Computed values

Crystal; Space group; Case; Theory; Remark; E_bind (> 0 attractive, < 0 repulsive) [eV]
Ru; P63/mmc; Mn-O pair (Mn on Ru's site and interstitial O), 96-site supercell, 2.81 Å apart, sharing 3 host neighbours, O beside 4 Ru; RPBE on rescaled r²SCAN geometries; "not checked against measurements; the functionals find different magnetic states; may not be converged with the k-mesh"; -0.013